Simulation summary

| formula | symmetry | functional | net magnetic moment [μB per atom] |
|---|---|---|---|
| FePdB2 | I-4m2 | GGA-PBE | 0.21 |